Formula & Space group & Theory & Remark & Result \\
\hline
CsCuF$_{4}$ & #140 & DFT-HSE06 & - & largest site-resolved magnetic moment 1.27 Bohr magnetons; magnetic polarization J 0.00 T \\
LiV$_{4}$O$_{8}$ & #119 & r²SCAN+U & the magnetic order is undecided & largest site-resolved magnetic moment 1.20 Bohr magnetons; magnetic polarization J 0.00 T; energy change from FM to the most stable non-FM ordering -1 meV per magnetic atom \\